Relaxed structures from a DFT study of the etch step (*N)2(*NH)SiF + HF(g) + HF(g) → (*N)2SiF2···*NH2 + HF(g) (HF adding across the Si-N back bond (to *NH), with a second HF as the proton's relay) on β-Si3N4(0001) with 6.0 NH2 and 6.0 NH per nm²

They can include metastable forms and reference structures, such as a clean host or a free molecule. Learned potentials proposed many of the starting structures, and made any amorphous part.

A slab (F3H45N68Si45), relaxed in r2SCAN+rVV10 with the first 60 atoms held:
161
Lattice="13.1581 0 0 -6.5791 11.3953 0 0 0 25" pbc="T T F"
H 10.907 0.976 6
H 6.859 1.361 6
H 1.971 1.461 6
H 4.328 4.775 6
H 0.28 5.159 6
H 8.55 5.26 6
H -2.251 8.573 6
H 6.859 8.958 6
H 1.971 9.058 6
H 4.546 1.866 6.36
H -0.657 2.727 6.36
H 9.269 3.005 6.359
H -2.033 5.664 6.36
H 5.922 6.525 6.36
H 2.689 6.803 6.359
H 4.546 9.463 6.36
H -0.657 10.323 6.36
H -3.89 10.602 6.359
N 8.772 0 7.197
Si 10.487 0.212 7.197
Si 7.731 1.379 7.197
Si 1.52 2.207 7.197
N -0.203 2.392 7.197
N 4.609 2.426 7.197
N 8.752 2.779 7.197
N 2.193 3.798 7.197
Si 3.908 4.011 7.197
Si 1.152 5.177 7.197
Si 8.099 6.006 7.197
N -1.97 6.225 7.197
N 6.376 6.191 7.197
N 2.173 6.577 7.197
N -4.386 7.597 7.197
Si -2.672 7.809 7.197
Si 7.731 8.975 7.197
Si 1.52 9.804 7.197
N -0.203 9.989 7.197
N 4.609 10.023 7.197
N -4.406 10.375 7.197
N 4.386 0 8.649
N 10.985 1.02 8.649
N 1.97 1.372 8.649
N 6.783 1.406 8.649
Si 5.059 1.591 8.649
Si -1.152 2.42 8.649
Si 9.251 3.586 8.649
N -2.193 3.799 8.649
N 4.406 4.818 8.649
N 0.203 5.205 8.649
N 8.549 5.171 8.649
Si -1.52 5.389 8.649
Si 5.427 6.218 8.649
Si 2.672 7.384 8.649
N 4.386 7.597 8.649
N -2.173 8.617 8.649
N 1.97 8.969 8.649
N 6.782 9.003 8.649
Si 5.059 9.188 8.649
Si -1.152 10.017 8.649
Si -3.908 11.183 8.649
N 8.774 0.001 10.136
Si 10.492 0.197 10.089
Si 7.738 1.394 10.105
Si 1.511 2.214 10.087
N -0.217 2.388 10.097
N 4.618 2.412 10.097
N 8.767 2.791 10.103
N 2.192 3.801 10.116
Si 3.913 3.998 10.099
Si 1.158 5.191 10.102
Si 8.087 6.005 10.11
N -1.96 6.212 10.097
N 6.36 6.187 10.09
N 2.174 6.596 10.095
N -4.386 7.596 10.118
Si -2.668 7.798 10.104
Si 7.738 8.982 10.101
Si 1.501 9.805 10.104
N -0.221 9.991 10.098
N 4.617 10.011 10.095
N -4.402 10.389 10.095
N 1.964 1.385 11.536
Si 5.409 6.204 11.545
N 6.793 9.007 11.55
Si 5.083 9.17 11.549
N 10.997 1.003 11.554
N 6.798 1.407 11.561
Si 5.075 1.579 11.556
Si -1.158 2.419 11.554
Si 9.247 3.615 11.567
N 4.4 4.8 11.55
N 0.22 5.208 11.558
N 8.535 5.184 11.566
Si -1.501 5.393 11.563
Si 2.66 7.404 11.556
N 4.377 7.596 11.637
N -2.175 8.6 11.555
N 1.947 8.981 11.563
Si -1.173 10.001 11.56
Si -3.921 11.191 11.561
N -2.183 3.801 11.653
N -2.201 11.393 11.653
Si 10.435 0.183 12.948
N 4.562 2.454 12.934
N 8.771 2.715 12.933
N 6.402 6.207 12.916
N -1.997 6.264 12.941
N 2.166 6.539 12.943
N -0.168 10.016 12.942
N 4.556 10.035 12.937
N -4.46 10.346 12.936
Si 7.72 1.383 13.032
Si 1.549 2.236 12.963
N -0.158 2.399 12.968
Si 3.903 4.031 13.021
Si 1.143 5.175 13.028
Si 8.091 6.013 13.049
Si -2.686 7.829 13.03
Si 7.719 8.952 13.024
Si 1.517 9.795 13.032
N 2.195 3.804 13.149
N -4.385 7.597 13.147
N 8.762 0 13.201
H -0.437 3.167 13.591
H 2.917 6.499 13.631
H 6.044 6.833 13.634
H 4.132 9.394 13.608
H 4.317 1.833 13.696
H -2.23 5.654 13.719
H -3.827 10.451 13.724
H -0.541 10.636 13.657
H 9.271 2.968 13.787
H 12.118 1.218 14.191
F 2.01 1.41 14.258
N 11.15 0.949 14.442
N 4.326 4.916 14.435
N 0.188 5.024 14.438
N -2.253 8.709 14.448
N 6.726 8.835 14.427
N 2.089 8.982 14.444
N 6.746 1.339 14.457
N 8.403 5.273 14.543
H 6.157 2.142 14.625
H 5.299 5.118 14.613
H 1.779 8.031 14.587
H -1.267 8.831 14.627
H 8.151 4.316 14.726
H -0.536 5.656 14.737
H 6.108 9.595 14.657
H 10.697 1.848 14.857
H 9.19 5.536 15.12
H 11.175 0.258 15.187
H 0.621 4.577 15.232
H 7.189 8.466 15.246
H 7.279 1.126 15.291
H 3.845 4.632 15.277
H -2.719 8.369 15.28
H 1.995 9.522 15.294
F 10.148 3.025 15.432
H 10.627 4.228 15.788
F -2.245 5.172 15.996

A slab (FH43N68Si45), relaxed in r2SCAN+rVV10 with the first 60 atoms held:
157
Lattice="13.1581 0 0 -6.5791 11.3953 0 0 0 25" pbc="T T F"
H 10.907 0.976 6
H 6.859 1.361 6
H 1.971 1.461 6
H 4.328 4.775 6
H 0.28 5.159 6
H 8.55 5.26 6
H -2.251 8.573 6
H 6.859 8.958 6
H 1.971 9.058 6
H 4.546 1.866 6.36
H -0.657 2.727 6.36
H 9.269 3.005 6.359
H -2.033 5.664 6.36
H 5.922 6.525 6.36
H 2.689 6.803 6.359
H 4.546 9.463 6.36
H -0.657 10.323 6.36
H -3.89 10.602 6.359
N 8.772 0 7.197
Si 10.487 0.212 7.197
Si 7.731 1.379 7.197
Si 1.52 2.207 7.197
N -0.203 2.392 7.197
N 4.609 2.426 7.197
N 8.752 2.779 7.197
N 2.193 3.798 7.197
Si 3.908 4.011 7.197
Si 1.152 5.177 7.197
Si 8.099 6.006 7.197
N -1.97 6.225 7.197
N 6.376 6.191 7.197
N 2.173 6.577 7.197
N -4.386 7.597 7.197
Si -2.672 7.809 7.197
Si 7.731 8.975 7.197
Si 1.52 9.804 7.197
N -0.203 9.989 7.197
N 4.609 10.023 7.197
N -4.406 10.375 7.197
N 4.386 0 8.649
N 10.985 1.02 8.649
N 1.97 1.372 8.649
N 6.783 1.406 8.649
Si 5.059 1.591 8.649
Si -1.152 2.42 8.649
Si 9.251 3.586 8.649
N -2.193 3.799 8.649
N 4.406 4.818 8.649
N 0.203 5.205 8.649
N 8.549 5.171 8.649
Si -1.52 5.389 8.649
Si 5.427 6.218 8.649
Si 2.672 7.384 8.649
N 4.386 7.597 8.649
N -2.173 8.617 8.649
N 1.97 8.969 8.649
N 6.782 9.003 8.649
Si 5.059 9.188 8.649
Si -1.152 10.017 8.649
Si -3.908 11.183 8.649
N 8.772 0.001 10.131
Si 10.493 0.2 10.103
Si 7.739 1.391 10.102
Si 1.508 2.215 10.089
N -0.218 2.391 10.098
N 4.617 2.414 10.096
N 8.762 2.793 10.096
N 2.193 3.804 10.123
Si 3.914 4.001 10.101
Si 1.158 5.193 10.101
Si 8.085 6.005 10.102
N -1.961 6.211 10.095
N 6.36 6.186 10.095
N 2.18 6.593 10.096
N -4.386 7.595 10.127
Si -2.666 7.797 10.103
Si 7.737 8.983 10.102
Si 1.505 9.805 10.102
N -0.22 9.99 10.096
N 4.617 10.009 10.095
N -4.401 10.389 10.095
N 1.971 1.389 11.536
N 10.991 1.001 11.559
N 6.794 1.419 11.557
Si 5.074 1.583 11.554
Si -1.161 2.403 11.563
Si 9.25 3.602 11.559
N 4.41 4.799 11.558
N 0.215 5.217 11.555
N 8.534 5.175 11.557
Si -1.505 5.389 11.559
Si 5.417 6.206 11.558
Si 2.667 7.403 11.557
N 4.385 7.595 11.649
N -2.174 8.603 11.555
N 1.952 8.975 11.556
N 6.793 9.004 11.552
Si 5.076 9.182 11.556
Si -1.167 10.004 11.558
Si -3.916 11.196 11.556
N 4.383 0 11.652
N -2.187 3.796 11.659
N 4.557 2.454 12.935
N 8.753 2.725 12.939
N 6.421 6.211 12.941
N -2.016 6.261 12.936
N 2.169 6.529 12.94
N -0.158 10.012 12.937
N 4.564 10.049 12.936
N -4.444 10.345 12.93
Si 10.476 0.223 13.022
Si 7.725 1.363 13.018
Si 1.541 2.231 12.967
N -0.148 2.398 12.953
Si 3.897 4.029 13.022
Si 1.14 5.169 13.019
Si 8.119 6.012 13.02
Si -2.687 7.836 13.024
Si 7.716 8.968 13.023
Si 1.536 9.804 13.021
N 8.77 -0.001 13.184
N 2.191 3.803 13.168
N -4.391 7.604 13.18
H 9.511 2.677 13.62
H -0.478 3.09 13.627
H -2.424 5.629 13.623
H 2.92 6.492 13.628
H 6.083 6.892 13.621
H 4.17 9.415 13.63
H -0.517 10.658 13.636
H 4.288 1.825 13.683
H -3.815 10.459 13.718
F 2.028 1.408 14.258
N 10.912 1.126 14.43
N 6.729 1.309 14.435
N 4.329 4.917 14.436
N 0.141 5.077 14.423
N 8.686 5.183 14.426
N -2.24 8.718 14.438
N 6.718 8.882 14.432
N 2.094 8.976 14.431
H 11.894 1.306 14.585
H 6.142 2.111 14.616
H 8.382 4.232 14.572
H 5.304 5.137 14.577
H -0.525 5.819 14.581
H 1.775 8.03 14.577
H -1.258 8.882 14.604
H 6.093 9.659 14.591
H 10.459 0.817 15.279
H 7.231 1.039 15.271
H 3.885 4.603 15.287
H 0.62 4.812 15.272
H 8.656 5.722 15.279
H -2.716 8.433 15.282
H 7.231 8.658 15.274
H 2.054 9.518 15.283

A slab (F3H45N68Si45), relaxed in r2SCAN+rVV10 with the first 60 atoms held:
161
Lattice="13.1581 0 0 -6.5791 11.3953 0 0 0 25" pbc="T T F"
H 10.907 0.976 6
H 6.859 1.361 6
H 1.971 1.461 6
H 4.328 4.775 6
H 0.28 5.159 6
H 8.55 5.26 6
H -2.251 8.573 6
H 6.859 8.958 6
H 1.971 9.058 6
H 4.546 1.866 6.36
H -0.657 2.727 6.36
H 9.269 3.005 6.359
H -2.033 5.664 6.36
H 5.922 6.525 6.36
H 2.689 6.803 6.359
H 4.546 9.463 6.36
H -0.657 10.323 6.36
H -3.89 10.602 6.359
N 8.772 0 7.197
Si 10.487 0.212 7.197
Si 7.731 1.379 7.197
Si 1.52 2.207 7.197
N -0.203 2.392 7.197
N 4.609 2.426 7.197
N 8.752 2.779 7.197
N 2.193 3.798 7.197
Si 3.908 4.011 7.197
Si 1.152 5.177 7.197
Si 8.099 6.006 7.197
N -1.97 6.225 7.197
N 6.376 6.191 7.197
N 2.173 6.577 7.197
N -4.386 7.597 7.197
Si -2.672 7.809 7.197
Si 7.731 8.975 7.197
Si 1.52 9.804 7.197
N -0.203 9.989 7.197
N 4.609 10.023 7.197
N -4.406 10.375 7.197
N 4.386 0 8.649
N 10.985 1.02 8.649
N 1.97 1.372 8.649
N 6.783 1.406 8.649
Si 5.059 1.591 8.649
Si -1.152 2.42 8.649
Si 9.251 3.586 8.649
N -2.193 3.799 8.649
N 4.406 4.818 8.649
N 0.203 5.205 8.649
N 8.549 5.171 8.649
Si -1.52 5.389 8.649
Si 5.427 6.218 8.649
Si 2.672 7.384 8.649
N 4.386 7.597 8.649
N -2.173 8.617 8.649
N 1.97 8.969 8.649
N 6.782 9.003 8.649
Si 5.059 9.188 8.649
Si -1.152 10.017 8.649
Si -3.908 11.183 8.649
N 8.774 0.002 10.132
Si 10.492 0.196 10.088
Si 7.735 1.393 10.104
Si 1.51 2.214 10.09
N -0.219 2.39 10.099
N 4.613 2.41 10.096
N 8.766 2.79 10.101
N 2.191 3.8 10.117
Si 3.912 3.998 10.1
Si 1.158 5.191 10.107
Si 8.088 6.004 10.109
N -1.956 6.213 10.098
N 6.361 6.182 10.092
N 2.178 6.593 10.091
N -4.385 7.595 10.116
Si -2.667 7.797 10.103
Si 7.74 8.982 10.1
Si 1.499 9.806 10.102
N -0.224 9.991 10.1
N 4.62 10.012 10.096
N -4.405 10.392 10.097
N 1.939 1.384 11.548
Si -1.167 2.422 11.549
Si 2.675 7.41 11.541
Si 5.09 9.17 11.547
N 11 1 11.555
N 6.788 1.4 11.556
Si 5.067 1.578 11.555
Si 9.249 3.615 11.561
N -2.183 3.806 11.642
N 4.399 4.795 11.554
N 0.229 5.213 11.57
N 8.538 5.183 11.565
Si -1.491 5.397 11.561
Si 5.414 6.195 11.551
N 4.391 7.595 11.629
N -2.178 8.595 11.558
N 1.952 8.98 11.555
N 6.799 9.005 11.551
Si -1.179 10 11.561
Si -3.931 11.193 11.566
N -2.21 11.393 11.655
Si 10.424 0.172 12.94
N 4.545 2.451 12.933
N 8.776 2.696 12.913
N 6.406 6.188 12.93
N -2.002 6.256 12.942
N 2.192 6.553 12.922
N -0.174 10.006 12.943
N 4.561 10.032 12.937
N -4.463 10.342 12.941
Si 7.712 1.371 13.025
Si 1.53 2.246 12.973
N -0.183 2.428 12.984
Si 3.891 4.031 13.028
Si 1.167 5.206 13.048
Si -2.687 7.822 13.032
Si 7.72 8.945 13.026
Si 1.512 9.783 13.028
Si 8.097 6.005 13.051
N 8.773 7.591 13.147
N 2.18 3.806 13.154
N 2.174 11.383 13.181
H -0.498 3.197 13.579
H 2.918 6.545 13.635
H 6.046 6.819 13.643
H 4.131 9.389 13.604
H 4.291 1.828 13.691
H -2.162 5.627 13.725
H -3.833 10.455 13.729
H -0.532 10.635 13.659
H 9.179 2.985 13.799
H 11.963 1.436 14.199
F 1.98 1.409 14.263
N 4.306 4.909 14.443
N 6.727 8.818 14.428
N 2.088 8.98 14.444
N 11.088 0.942 14.459
N 6.75 1.344 14.455
N 8.405 5.249 14.549
N 0.356 5.312 14.54
N -2.257 8.697 14.451
H 6.124 2.13 14.57
H -0.378 5.994 14.646
H 1.777 8.033 14.613
H -1.282 8.857 14.65
H 8.013 4.34 14.748
H 5.271 5.105 14.658
H 6.101 9.569 14.664
H 10.421 1.607 14.973
H 9.296 5.328 15.018
H 11.329 0.205 15.116
H 0.152 4.516 15.123
H 7.181 8.433 15.243
H 7.335 1.269 15.28
F -2.061 4.157 15.341
H 3.764 4.694 15.267
H -2.764 8.431 15.283
H 2.006 9.538 15.284
H 10.366 3.457 15.584
F 9.514 2.53 15.708

A slab (FH43N68Si45), relaxed in r2SCAN+rVV10 with the first 60 atoms held:
157
Lattice="13.1581 0 0 -6.5791 11.3953 0 0 0 25" pbc="T T F"
H 10.907 0.976 6
H 6.859 1.361 6
H 1.971 1.461 6
H 4.328 4.775 6
H 0.28 5.159 6
H 8.55 5.26 6
H -2.251 8.573 6
H 6.859 8.958 6
H 1.971 9.058 6
H 4.546 1.866 6.36
H -0.657 2.727 6.36
H 9.269 3.005 6.359
H -2.033 5.664 6.36
H 5.922 6.525 6.36
H 2.689 6.803 6.359
H 4.546 9.463 6.36
H -0.657 10.323 6.36
H -3.89 10.602 6.359
N 8.772 0 7.197
Si 10.487 0.212 7.197
Si 7.731 1.379 7.197
Si 1.52 2.207 7.197
N -0.203 2.392 7.197
N 4.609 2.426 7.197
N 8.752 2.779 7.197
N 2.193 3.798 7.197
Si 3.908 4.011 7.197
Si 1.152 5.177 7.197
Si 8.099 6.006 7.197
N -1.97 6.225 7.197
N 6.376 6.191 7.197
N 2.173 6.577 7.197
N -4.386 7.597 7.197
Si -2.672 7.809 7.197
Si 7.731 8.975 7.197
Si 1.52 9.804 7.197
N -0.203 9.989 7.197
N 4.609 10.023 7.197
N -4.406 10.375 7.197
N 4.386 0 8.649
N 10.985 1.02 8.649
N 1.97 1.372 8.649
N 6.783 1.406 8.649
Si 5.059 1.591 8.649
Si -1.152 2.42 8.649
Si 9.251 3.586 8.649
N -2.193 3.799 8.649
N 4.406 4.818 8.649
N 0.203 5.205 8.649
N 8.549 5.171 8.649
Si -1.52 5.389 8.649
Si 5.427 6.218 8.649
Si 2.672 7.384 8.649
N 4.386 7.597 8.649
N -2.173 8.617 8.649
N 1.97 8.969 8.649
N 6.782 9.003 8.649
Si 5.059 9.188 8.649
Si -1.152 10.017 8.649
Si -3.908 11.183 8.649
N 8.772 0.001 10.131
Si 10.493 0.2 10.103
Si 7.739 1.391 10.102
Si 1.508 2.215 10.089
N -0.218 2.391 10.098
N 4.618 2.414 10.096
N 8.762 2.793 10.096
N 2.193 3.804 10.123
Si 3.915 4.001 10.102
Si 1.158 5.193 10.101
Si 8.085 6.005 10.102
N -1.961 6.211 10.095
N 6.36 6.187 10.095
N 2.18 6.593 10.096
N -4.386 7.595 10.128
Si -2.666 7.797 10.103
Si 7.737 8.983 10.102
Si 1.505 9.805 10.102
N -0.22 9.99 10.096
N 4.617 10.009 10.095
N -4.402 10.389 10.095
N 1.971 1.389 11.536
N 10.991 1.001 11.559
N 6.794 1.418 11.557
Si 5.075 1.583 11.554
Si -1.161 2.403 11.562
Si 9.249 3.603 11.559
N 4.41 4.799 11.558
N 0.215 5.217 11.555
N 8.534 5.175 11.556
Si -1.505 5.389 11.559
Si 5.418 6.206 11.558
Si 2.667 7.403 11.557
N 4.385 7.594 11.649
N -2.174 8.603 11.555
N 1.953 8.975 11.556
N 6.793 9.004 11.552
Si 5.076 9.181 11.556
Si -1.166 10.004 11.558
Si -3.916 11.196 11.556
N 4.383 0 11.652
N -2.187 3.796 11.658
N 4.557 2.454 12.935
N 8.752 2.726 12.939
N 6.422 6.211 12.941
N -2.016 6.261 12.936
N 2.17 6.528 12.94
N -0.158 10.012 12.937
N 4.563 10.048 12.936
N -4.444 10.344 12.93
Si 10.476 0.223 13.022
Si 7.725 1.363 13.019
Si 1.541 2.231 12.967
N -0.148 2.399 12.953
Si 3.897 4.029 13.023
Si 1.14 5.169 13.019
Si 8.119 6.011 13.02
Si -2.687 7.836 13.024
Si 7.716 8.968 13.023
Si 1.536 9.804 13.021
N 8.77 -0.001 13.184
N 2.191 3.803 13.169
N -4.39 7.604 13.18
H 9.506 2.682 13.624
H -0.479 3.091 13.627
H -2.421 5.629 13.624
H 2.921 6.491 13.627
H 6.083 6.891 13.622
H 4.169 9.415 13.629
H -0.515 10.662 13.635
H 4.286 1.824 13.682
H -3.814 10.457 13.717
F 2.028 1.408 14.258
N 10.914 1.125 14.43
N 6.729 1.308 14.435
N 4.329 4.917 14.436
N 0.141 5.078 14.423
N 8.687 5.184 14.427
N -2.239 8.719 14.438
N 6.717 8.882 14.432
N 2.094 8.975 14.431
H 11.897 1.307 14.576
H 6.14 2.109 14.614
H 8.376 4.237 14.583
H 5.304 5.137 14.578
H -0.523 5.822 14.581
H 1.774 8.029 14.576
H -1.258 8.888 14.601
H 6.091 9.66 14.588
H 10.473 0.804 15.281
H 7.232 1.042 15.271
H 3.884 4.605 15.287
H 0.621 4.814 15.272
H 8.668 5.729 15.277
H -2.714 8.436 15.283
H 7.229 8.66 15.274
H 2.049 9.516 15.283

A slab (F3H45N68Si45), relaxed in r2SCAN+rVV10 with the first 60 atoms held:
161
Lattice="13.1581 0 0 -6.5791 11.3953 0 0 0 25" pbc="T T F"
H 10.907 0.976 6
H 6.859 1.361 6
H 1.971 1.461 6
H 4.328 4.775 6
H 0.28 5.159 6
H 8.55 5.26 6
H -2.251 8.573 6
H 6.859 8.958 6
H 1.971 9.058 6
H 4.546 1.866 6.36
H -0.657 2.727 6.36
H 9.269 3.005 6.359
H -2.033 5.664 6.36
H 5.922 6.525 6.36
H 2.689 6.803 6.359
H 4.546 9.463 6.36
H -0.657 10.323 6.36
H -3.89 10.602 6.359
N 8.772 0 7.197
Si 10.487 0.212 7.197
Si 7.731 1.379 7.197
Si 1.52 2.207 7.197
N -0.203 2.392 7.197
N 4.609 2.426 7.197
N 8.752 2.779 7.197
N 2.193 3.798 7.197
Si 3.908 4.011 7.197
Si 1.152 5.177 7.197
Si 8.099 6.006 7.197
N -1.97 6.225 7.197
N 6.376 6.191 7.197
N 2.173 6.577 7.197
N -4.386 7.597 7.197
Si -2.672 7.809 7.197
Si 7.731 8.975 7.197
Si 1.52 9.804 7.197
N -0.203 9.989 7.197
N 4.609 10.023 7.197
N -4.406 10.375 7.197
N 4.386 0 8.649
N 10.985 1.02 8.649
N 1.97 1.372 8.649
N 6.783 1.406 8.649
Si 5.059 1.591 8.649
Si -1.152 2.42 8.649
Si 9.251 3.586 8.649
N -2.193 3.799 8.649
N 4.406 4.818 8.649
N 0.203 5.205 8.649
N 8.549 5.171 8.649
Si -1.52 5.389 8.649
Si 5.427 6.218 8.649
Si 2.672 7.384 8.649
N 4.386 7.597 8.649
N -2.173 8.617 8.649
N 1.97 8.969 8.649
N 6.782 9.003 8.649
Si 5.059 9.188 8.649
Si -1.152 10.017 8.649
Si -3.908 11.183 8.649
N 8.772 0 10.135
Si 10.489 0.196 10.086
Si 7.736 1.392 10.104
Si 1.512 2.215 10.089
N -0.217 2.387 10.097
N 4.619 2.412 10.098
N 8.764 2.789 10.099
N 2.193 3.802 10.116
Si 3.913 3.999 10.101
Si 1.158 5.191 10.105
Si 8.087 6.005 10.108
N -1.959 6.212 10.096
N 6.359 6.186 10.094
N 2.176 6.596 10.094
N -4.386 7.596 10.117
Si -2.667 7.797 10.103
Si 7.739 8.982 10.1
Si 1.5 9.804 10.103
N -0.224 9.99 10.1
N 4.618 10.011 10.096
N -4.403 10.39 10.096
N 10.991 1.005 11.546
N 1.958 1.387 11.539
N 6.795 9.004 11.55
N 6.795 1.406 11.562
Si 5.072 1.581 11.559
Si -1.159 2.418 11.553
Si 9.249 3.613 11.558
N -2.184 3.8 11.639
N 4.4 4.799 11.555
N 0.223 5.21 11.561
N 8.536 5.182 11.562
Si -1.495 5.388 11.556
Si 5.412 6.2 11.555
Si 2.666 7.404 11.552
N 4.384 7.597 11.642
N -2.176 8.596 11.558
N 1.953 8.982 11.561
Si 5.086 9.172 11.55
Si -1.177 9.999 11.561
Si -3.926 11.194 11.562
N -2.203 11.394 11.657
Si 10.432 0.186 12.937
N 4.557 2.457 12.938
N 8.775 2.708 12.924
N 6.404 6.2 12.935
N -2.013 6.254 12.933
N 2.17 6.541 12.932
N -0.168 10.01 12.943
N 4.566 10.045 12.94
N -4.464 10.344 12.935
Si 7.719 1.38 13.029
Si 1.535 2.235 12.972
N -0.168 2.389 12.967
Si 3.888 4.033 13.027
Si 1.144 5.182 13.044
Si 8.097 6.006 13.047
Si -2.691 7.822 13.03
Si 7.719 8.949 13.024
Si 1.518 9.79 13.031
N 8.77 7.592 13.144
N 2.18 3.8 13.152
N 2.181 11.392 13.203
H -0.507 3.077 13.641
H 2.911 6.509 13.631
H 6.055 6.855 13.633
H 4.149 9.405 13.617
H 4.28 1.832 13.686
H -2.151 5.626 13.716
H -3.854 10.477 13.735
H -0.536 10.639 13.653
H 9.267 3.011 13.762
F 2.018 1.398 14.249
H 12.114 1.068 14.361
N 4.296 4.919 14.44
N 6.729 8.83 14.43
N 2.091 8.977 14.442
N 11.096 0.976 14.451
N 6.744 1.337 14.451
N 0.243 5.179 14.482
N 8.364 5.216 14.542
N -2.253 8.689 14.451
H 6.121 2.113 14.617
H 5.258 5.15 14.638
H 1.795 8.02 14.581
H -1.275 8.844 14.645
H 10.774 1.976 14.684
H 7.817 4.372 14.653
H -0.405 5.908 14.726
H 6.129 9.598 14.68
H 9.289 5.008 14.899
F 10.591 3.4 15.087
H 0.339 4.478 15.204
H 7.192 8.44 15.239
H 10.889 0.398 15.261
H 7.239 1.09 15.296
H 3.779 4.676 15.273
H -2.76 8.426 15.283
H 1.993 9.51 15.296
H -1.422 3.231 15.82
F -0.555 2.967 16.236

A slab (F3H45N68Si45), relaxed in r2SCAN+rVV10 with the first 60 atoms held:
161
Lattice="13.1581 0 0 -6.5791 11.3953 0 0 0 25" pbc="T T F"
H 10.907 0.976 6
H 6.859 1.361 6
H 1.971 1.461 6
H 4.328 4.775 6
H 0.28 5.159 6
H 8.55 5.26 6
H -2.251 8.573 6
H 6.859 8.958 6
H 1.971 9.058 6
H 4.546 1.866 6.36
H -0.657 2.727 6.36
H 9.269 3.005 6.359
H -2.033 5.664 6.36
H 5.922 6.525 6.36
H 2.689 6.803 6.359
H 4.546 9.463 6.36
H -0.657 10.323 6.36
H -3.89 10.602 6.359
N 8.772 0 7.197
Si 10.487 0.212 7.197
Si 7.731 1.379 7.197
Si 1.52 2.207 7.197
N -0.203 2.392 7.197
N 4.609 2.426 7.197
N 8.752 2.779 7.197
N 2.193 3.798 7.197
Si 3.908 4.011 7.197
Si 1.152 5.177 7.197
Si 8.099 6.006 7.197
N -1.97 6.225 7.197
N 6.376 6.191 7.197
N 2.173 6.577 7.197
N -4.386 7.597 7.197
Si -2.672 7.809 7.197
Si 7.731 8.975 7.197
Si 1.52 9.804 7.197
N -0.203 9.989 7.197
N 4.609 10.023 7.197
N -4.406 10.375 7.197
N 4.386 0 8.649
N 10.985 1.02 8.649
N 1.97 1.372 8.649
N 6.783 1.406 8.649
Si 5.059 1.591 8.649
Si -1.152 2.42 8.649
Si 9.251 3.586 8.649
N -2.193 3.799 8.649
N 4.406 4.818 8.649
N 0.203 5.205 8.649
N 8.549 5.171 8.649
Si -1.52 5.389 8.649
Si 5.427 6.218 8.649
Si 2.672 7.384 8.649
N 4.386 7.597 8.649
N -2.173 8.617 8.649
N 1.97 8.969 8.649
N 6.782 9.003 8.649
Si 5.059 9.188 8.649
Si -1.152 10.017 8.649
Si -3.908 11.183 8.649
N 8.774 0 10.129
Si 10.493 0.202 10.103
Si 7.74 1.39 10.102
Si 1.508 2.216 10.089
N -0.218 2.387 10.097
N 4.619 2.415 10.098
N 8.765 2.79 10.095
N 2.193 3.802 10.121
Si 3.915 4.001 10.107
Si 1.158 5.19 10.101
Si 8.087 6.004 10.103
N -1.96 6.21 10.096
N 6.36 6.192 10.101
N 2.178 6.592 10.094
N -4.386 7.599 10.123
Si -2.663 7.795 10.105
Si 7.74 8.984 10.089
Si 1.506 9.805 10.102
N -0.219 9.988 10.097
N 4.615 10.008 10.095
N -4.401 10.389 10.095
N 1.97 1.385 11.535
N 8.55 5.18 11.548
N 6.787 9.015 11.547
Si 5.061 9.175 11.55
Si -3.903 11.205 11.548
N 4.391 0.001 11.648
N 11.001 0.99 11.563
N 6.799 1.411 11.556
Si 5.082 1.587 11.557
Si -1.157 2.4 11.565
Si 9.251 3.603 11.557
N 4.402 4.8 11.564
N 0.217 5.212 11.554
Si -1.503 5.384 11.561
Si 5.417 6.199 11.567
Si 2.66 7.397 11.557
N 4.38 7.591 11.65
N -2.171 8.599 11.559
N 1.954 8.976 11.557
Si -1.164 10 11.56
N -2.184 3.791 11.656
N 4.57 2.458 12.937
N 8.751 2.723 12.93
N 6.435 6.202 12.93
N -2.002 6.254 12.942
N 2.162 6.528 12.94
Si 7.784 8.95 12.943
N -0.166 9.997 12.947
N -4.411 10.339 12.927
Si 10.473 0.225 13.028
Si 7.727 1.362 13.022
Si 1.547 2.231 12.969
N -0.144 2.394 12.954
Si 3.906 4.029 13.042
Si 1.139 5.162 13.021
Si 8.126 5.987 13.03
Si -2.668 7.824 13.034
Si 1.527 9.799 13.024
N 4.563 10.028 12.96
N -4.383 7.591 13.148
N 2.195 3.8 13.16
N 2.192 11.386 13.177
H 9.479 2.725 13.642
H -0.469 3.093 13.623
H -2.424 5.627 13.63
H 2.918 6.485 13.624
H 4.034 9.401 13.576
H 4.348 1.838 13.707
H -3.71 10.365 13.665
H -0.529 10.634 13.653
H 6.022 6.535 13.799
H 5.972 9.76 14.187
F 2.024 1.394 14.253
N 10.92 1.112 14.432
N 6.74 1.305 14.44
N 0.148 5.058 14.425
N 8.725 5.196 14.428
N 2.118 8.976 14.42
N 6.775 9.158 14.446
N 4.281 4.896 14.469
N -2.298 8.706 14.465
H 11.891 1.34 14.582
H 8.376 4.272 14.631
H -0.526 5.786 14.607
H 1.817 8.026 14.582
H 6.185 2.122 14.652
H -1.331 8.871 14.699
H 5.191 5.188 14.792
H 6.42 8.257 14.914
H 7.345 9.627 15.146
H 10.461 0.841 15.29
H 7.232 0.996 15.267
H 3.663 4.738 15.251
H 0.615 4.758 15.269
H 8.709 5.787 15.255
H -2.83 8.394 15.27
H 2.124 9.514 15.275
F 6.172 6.992 15.645
H 7.385 7.173 16.168
F 8.336 7.4 16.438
